Calculated properties

[r2SCAN] VSe (space group P6_3/mmc), +2.4% uniaxial strain along [1-100] (remark: not the ground state): mean lateral strain ε_lat = -0.674 %
[PBEsol] Cd5HgSe4Te2 (space group P3m1): formation energy = -0.42 eV per atom
[r2SCAN] Nb6CoRh (space group Pm-3): D(E) averaged from about 0.2 eV below to about 0.2 eV above EF = 0.704 states/eV per atom
[HSE06] ScAuV2O7 (space group C2): computed Eg^dir = 3.282 eV